Simulation summary

DFT (r2SCAN) run on RbNa₂P (space group Fm-3m) finished: density ρ = 2.745 g/cm^3, average distance from each atom to its closest neighbor = 3.172 Å, cell parameter a = 7.325 Å, average distance from the Na site to its 8 nearest neighbors = 3.172 Å
hybrid DFT (HSE06) run on Ta₃Ga₂B₂ (space group Immm) finished: mean atomic volume = 13.1 Å^3/atom
PET-OMAD-S (machine-learned potential) run on Be₃ZnSeTe₃ (space group Pm), -1% (100) biaxial strain (remark: without LO-TO splitting) finished: highest optical phonon frequency at Γ = 532 1/cm
HSE12s run on Ag₂Zn (space group I4/mmm), (100) biaxial strain, ε_∥ = +2.4%, ε_⊥ = 0 finished: theoretical E_gap = 0.00 eV
DFT (r2SCAN) run on MgCdHg₄Te₆ (space group P3m1), +1.5% (0001) biaxial strain finished: cell parameter a = 4.709 Å, c lattice constant = 22.36 Å, density ρ = 6.592 g/cm^3, average distance from each atom to its closest neighbor = 2.844 Å, smallest first-neighbour distance of tellurium = 2.807 Å, maximum first-shell Te–neighbour separation r_max = 2.869 Å
hybrid DFT (HSE06) run on LaPd₄Cu (space group Cmmm) finished: formation energy from the elements = -0.73 eV/atom
PBEsol0 run on Mg₂CdZn₂Se₅ (space group R3m) finished: mean atomic volume = 24.8 Å^3/atom
DFT (PBEsol) run on Sc₂In₃Ga₃N₈ (space group P3m1) finished: direction-averaged hole mass m_h (harmonic mean) = 0.404 mₑ, G_VRH = 60.94 GPa, Young's modulus (Voigt–Reuss–Hill average) = 161.3 GPa, elastic modulus C11 = 239.8 GPa, elastic modulus C12 = 109.8 GPa